r2SCAN meta-GGA run on tetragonal In3NaSb2Te2 in No. 115 finished: effective mass of electrons = 0.07 m0